DFT results

| Crystal | Space group | Case | Method | Remark | Result |
|---|---|---|---|---|---|
| diamond cubic elemental silicon | - | substitutional Au complexed with substitutional Bi, charge -1, spin 1/2, about C1 symmetry, nucleus: Si with 3 Si at 2.32 to 2.36 Å and 1 Au at 2.38 Å, with the most spin | HSE06 | - | net spin on the atom (in its Voronoi cell) 0.205 electrons; net s spin on the atom (in its PAW sphere) 0.013 electrons; net p spin on the atom (in its PAW sphere) 0.077 electrons; net d spin on the atom (in its PAW sphere) 0.001 electrons |
| CH<sub>2</sub>C(C)CC on Al/Ru-terminated RuAl(110) | - | - | rev-vdW-DF2 | this method missed its lab check | formation energy (against CH4(g) and H2(g)) 6.25 eV |
| reaction Ni(PF<sub>3</sub>)<sub>4</sub>* → Ni(PF<sub>3</sub>)<sub>3</sub>* + PF<sub>3</sub>* on Ni/Si-terminated NiSi(111) precovered with 3.9 I per nm² | - | 1.54 nm² of surface per periodic cell | optB88-vdW//rev-vdW-DF2 | the same calculation in rev-vdW-DF2 missed its lab check on clean surfaces' barriers; the clean surface was searched harder than the layer | energy of the transition state less that on the clean surface, both relative to the gas 0.05 eV |
| the reaction MoN(PF3)3* → Mo(PF3)3* + N* on Mo/N-terminated β-Mo2N(001) | - | - | RPBE//rev-vdW-DF2 | this method puts whole depositions too far uphill; the program warned about an electronic state | reaction energy (each species adsorbed separately) -0.57 eV |
| wurtzite gallium mononitride | - | Ge-on-Ga substitution complexed with a Mn-on-Ga substitution, charge +1, spin 2, about C1 symmetry, nucleus: N with 1 Mn at 1.92 Å and 3 Ga at 1.97 Å, 1.92 Å from the atom with the most spin | HSE06 | - | isotropic ¹⁴N hyperfine coupling a -3.68 MHz; axial ¹⁴N hyperfine coupling b (A∥ = a + 2b) -1.82 MHz; quadrupole coupling eQVzz/h of ¹⁴N 1.01 MHz; field-gradient asymmetry η 0.05; net spin on the atom (in its Voronoi cell) -0.090 electrons; net s spin on the atom (in its PAW sphere) -0.007 electrons |
| tantalum trialuminide | I4/mmm | D0₂₂ lattice under isotropic (hydrostatic) tension | r2SCAN | - | stiffness of the softest long-wavelength acoustic wave (at 12% mean linear strain) 19.7 GPa |
| Al2SbAs | P-4m2 | Pb on Al's site, an ordered alloy | r2SCAN+rVV10 | - | unpaired electrons (charge +1) 0.0; unpaired electrons (charge 0) 1; local moment on the Pb atom (charge 0, in its PAW sphere) 0.08 μB |
| perovskite BaZrO3 with 1 Zr vacancy and 2 O vacancies in 8 formula units | - | lowest arrangement found, stress-free, space group Pm, pseudocubic axes a ≤ b ≤ c | r2SCAN+rVV10 | not checked against measurements; includes local shifts around the defects | mean polar displacement of Zr along a 0.043 Å; mean polar displacement of Zr along b 0.054 Å; mean polar displacement of Zr along c 0.000 Å |
| rutile titanium(IV) oxide | - | Al-on-Ti substitution complexed with a Ga-on-Ti substitution, charge -1, spin 1/2, about C1 symmetry, nucleus: O with 2 Ti at 1.89 to 1.99 Å and 1 Al at 1.94 Å, 2.69 Å from the atom with the most spin, mean of 2 alike | HSE06 | this charge is never the stable one; the sign means little, as η is near 1 | quadrupole coupling eQVzz/h of ¹⁷O -1.92 MHz; field-gradient asymmetry η 0.98 |
| SiO<sub>2</sub>(101) (α-cristobalite, 4.9 single silanols/nm²) | - | band of the Si-O stretch of OH bonded to Si (mixed with the motion of the slab's own bonds; bend of OH bonded to Si; the higher in wavenumber of 2 such; 6 modes per cell) at the reacting site before the step O-MoOCl3* + H2O → O-MoOCl2(OH)* + HCl (earlier: MoOCl4 binds at O-H and loses Cl as HCl), cell covering 1.6 square nanometres | PBEsol | not checked against measurements; rough, from few k-points | infrared intensity (per cell, summed over both in-plane directions) 530 km/mol |
| sapphire (aluminum(III) oxide) | - | Ga-on-Al substitution complexed with a Zn-on-Al substitution, charge 0, spin 1/2, about C1 symmetry, nucleus: O with 3 Al at 1.88 to 2.02 Å, with the most spin | r2SCAN on HSE06 geometries | HSE06, which gave the structure, may spread the hole too far | quadrupole coupling eQVzz/h of ¹⁷O -7.70 MHz; net spin on the atom (in its Voronoi cell) 0.463 electrons |
| bare (0001) face of beta-Si<sub>3</sub>N<sub>4</sub> | - | Co atom (bonded to 4 C and Co) of intact adsorbed dicobalt hexacarbonyl tert-butylacetylene, areal coverage of 0.67 per square nanometer | HSE06 ΔSCF on r2SCAN+rVV10 geometries | not checked against measurements; the surface is metastable, as it has a lower form; partly dissociated, with a bond stretched by over 18%; at best metastable, as a reacted form is lower; a bond of the surface opens; less sure for a transition metal in a compound | core-level Co 2p3/2 binding-energy shift (relative to Co bonded to 5 C and Co in gaseous CCTBA) -0.26 eV |
| InF<sub>3</sub>(01-12) | - | reaction In(tfac)2* + F* + Htfac(g) → In(tfac)3* + HF(g) (tfac = trifluoroacetylacetonate) at a top In atom (originally bonded to 6 F), simulation cell with a 1.17 nm² cross-section parallel to the surface | rev-vdW-DF2//r2SCAN+rVV10 | not checked against measurements; a state may be metastable; crowded by its periodic images | reaction energy of the ligand's uptake 1.03 eV |
| bare Cu(111) | - | Sn atom (bonded to 4 N, and to 2 Cu of the surface) of intact adsorbed Sn(NMe2)4, coverage 0.67 per nm² | r2SCAN ΔSCF on r2SCAN+rVV10 geometries | not checked against measurements; partly dissociated, with a bond stretched by over 18%; at best metastable, as a reacted form is lower | core-level Sn 3d5/2 binding-energy shift (relative to Sn bonded to 4 N in gaseous Sn(NMe2)4, after adding the adsorbate-free surface's work function) -1.54 eV; initial-state part of the Sn 3d5/2 shift (relative to Sn bonded to 4 N in gaseous Sn(NMe2)4, after adding the adsorbate-free surface's work function) 0.84 eV; final-state (screening) part of the Sn 3d5/2 shift (relative to Sn bonded to 4 N in gaseous Sn(NMe2)4, after adding the adsorbate-free surface's work function) -2.38 eV |
| water attack on cluster-modeled SiO<sub>2</sub> (SiF<sub>3</sub>-OSiH<sub>3</sub>) with Si-O bond rupture in aqueous solution | - | without additional explicit water molecules, etchant 1 mol L⁻¹, associative route | ωB97M-V/SMD//B3LYP-D4 | this method missed its lab check; the change with temperature is unreliable | Gibbs energy barrier at 80 °C (largest rise from the reactants or any minimum reached first) 117.2 kJ/mol; log10 of the Eyring rate per bond in s⁻¹ (80 °C, in pure water) -4.5; Gibbs energy barrier at 160 °C (largest rise from the reactants or any minimum reached first) 124.7 kJ/mol; log10 of the Eyring rate per bond in s⁻¹ (160 °C, in pure water) -2.1 |
| I atom transfer from adsorbed MoOI<sub>3</sub> to the Si-terminated Mo<sub>5</sub>Si<sub>3</sub>(110) surface, leaving MoOI<sub>2</sub>* | - | - | rev-vdW-DF2 | the barrier may be too low, as DFT didn't follow the whole path | Mo-I distance in the transition state (breaking bond) 3.73 Å; magnitude of the transition state's imaginary frequency (rigid slab) 11 cm-1; net Bader charge on the adsorbate in the transition state -1.32 e; zero-point correction to the forward barrier -0.01 eV |